Calculated properties

Sr2Ag4ZnAl3 in P-4m2, No. 115, Ge-for-Al substitution (Ge_{Al}) (4-fold site), 1-in-12 replacement | r2SCAN+D3(BJ)-ATM+SOC | D(E) averaged from about 0.4 eV below to about 0.4 eV above EF 0.481 states/eV per atom
MgCu2SnTe4 in P-42m, No. 111, Sb-for-Te substitution (Sb_{Te}), 1-in-16 replacement | r²SCAN | D(E) averaged from about 0.4 eV below to about 0.4 eV above EF 0.302 states/eV per atom
BaCu2Al3 in Cmcm, No. 63 | PBEsol | D(E) averaged from about 0.4 eV below to about 0.4 eV above EF 0.291 states/eV per atom
C54 titanium disilicide, Bi-for-Ti substitution (Bi_{Ti}), 1-in-12 replacement | r²SCAN | D(E) averaged from about 0.4 eV below to about 0.4 eV above EF 0.373 states/eV per atom
W4CoCuAl10 in Pmmm, Ge substituting for Al (next to 6 Al, 1 Co, 1 Cu and 4 W), 10% Ge | MS-B86bl | D(E) averaged from about 0.4 eV below to about 0.4 eV above EF 0.389 states/eV per atom | spin polarisation near the Fermi level -33.31 % | total magnetic moment per cell 1.671 μ_B | max. atomic spin moment ms 1.523 μ_B
Ta6W5Mo in Immm, neutral Ta vacancy (next to 1 Mo and 7 W), 24-atom cell | optB88-vdW | D(E) averaged from about 0.4 eV below to about 0.4 eV above EF 0.831 states/eV per atom
Ti4CoNi in Cmmm | r²SCAN (remark: doubtful: a missing or small moment may come from starting with too little spin, or none) | D(E) averaged from about 0.4 eV below to about 0.4 eV above EF 0.867 states/eV per atom | enthalpy of mixing ΔH_mix from the I4/mmm end members Ti2Co and Ti2Ni 32.45 meV per atom
Ti6NbBi in Amm2, No. 38, neutral He interstitial defect (He_{i}), 32-atom simulation cell | r2SCAN+SOC | D(E) averaged from about 0.4 eV below to about 0.4 eV above EF 1.089 states/eV per atom
YFeIn5 in P4/mmm, No. 123 | BLYP | D(E) averaged from about 0.4 eV below to about 0.4 eV above EF 0.481 states/eV per atom | max. atomic spin moment ms 2.056 μ_B
Ca2Ag5Zn2 in P4/mmm, Ga substituting for Zn, 1 in 8 | WC | D(E) averaged from about 0.4 eV below to about 0.4 eV above EF 0.383 states/eV per atom
PuS in Fm-3m, N substituting for S, 1 in 16 | r²SCAN | D(E) averaged from about 0.4 eV below to about 0.4 eV above EF 1.143 states/eV per atom | spin polarisation near the Fermi level 77.05 % | total magnetic moment per cell 89.44 μ_B | max. atomic spin moment ms 4.994 μ_B
Ag2ZnGeTe4 in I-42m, neutral Zn-on-Ge antisite, 32-atom cell | rev-vdW-DF2 | D(E) averaged from about 0.4 eV below to about 0.4 eV above EF 0.362 states/eV per atom
SrAg2Al5 in Immm, Cu substituting for Ag, 1 in 8 | vdW-DF3-opt2 | D(E) averaged from about 0.4 eV below to about 0.4 eV above EF 0.300 states/eV per atom
MgScAu2 in P6_3/mmc, No. 194 | r²SCAN | D(E) averaged from about 0.4 eV below to about 0.4 eV above EF 0.534 states/eV per atom
magnetite (ferrosoferric oxide), Cl-for-O substitution (Cl_{O}), 1-in-16 replacement | PBEsol (remark: doubtful: the cells may be in different spin or electronic states, so their differences needn't come from the stated change) | D(E) averaged from about 0.4 eV below to about 0.4 eV above EF 0.836 states/eV per atom | spin polarisation near the Fermi level -60.93 % | total magnetic moment per cell 38.56 μ_B | max. atomic spin moment ms 3.678 μ_B
AuIn2 in Fm-3m, Ru substituting for In, 12.5% Ru | r²SCAN | D(E) averaged from about 0.4 eV below to about 0.4 eV above EF 0.477 states/eV per atom | spin polarisation near the Fermi level -17.15 % | max. atomic spin moment ms 1.950 μ_B
Ba3ScTi2O9 in P-3m1, No. 164 | TASK | D(E) averaged from about 0.4 eV below to about 0.4 eV above EF 0.444 states/eV per atom | max. atomic spin moment ms 0.160 μ_B
Mg3HfPd4 in I4/mmm, No. 139, neutral Pd on the Mg site (Pd_{Mg}) (next to 4 Hf, 2 Mg and 8 Pd), 32-atom simulation cell | MGGAC | D(E) averaged from about 0.4 eV below to about 0.4 eV above EF 0.541 states/eV per atom
Ca3Au2AgIn3 in P31m, No. 157 | r2SCAN+D3(BJ)+SOC | D(E) averaged from about 0.4 eV below to about 0.4 eV above EF 0.463 states/eV per atom
Nb2V3Al in R-3m, No. 166, Mo-for-vanadium substitution (Mo_{V}), 1-in-12 replacement | r²SCAN | D(E) averaged from about 0.4 eV below to about 0.4 eV above EF 0.992 states/eV per atom
Ag2GeSbS4 in Pmn2_1, No. 31, Se-for-S substitution (Se_{S}) (site 2 of 3), 1-in-16 replacement | PBEsol (remark: doubtful: it relaxed to a cell whose proportions differ from the given one's by over 8%) | D(E) averaged from about 0.4 eV below to about 0.4 eV above EF 0.202 states/eV per atom
Ba2Pt3ZnSi4 in P-4m2, No. 115 | r²SCAN | D(E) averaged from about 0.4 eV below to about 0.4 eV above EF 0.444 states/eV per atom
Hf2Ge in P-62m, No. 189, Ti-for-Hf substitution (Ti_{Hf}) (11-fold site), 1-in-18 replacement | OFR2 | D(E) averaged from about 0.4 eV below to about 0.4 eV above EF 0.519 states/eV per atom
Ta2WN3 in P3, No. 143, Hf-for-W substitution (Hf_{W}), 1-in-6 replacement | HSE06 | D(E) averaged from about 0.4 eV below to about 0.4 eV above EF 0.255 states/eV per atom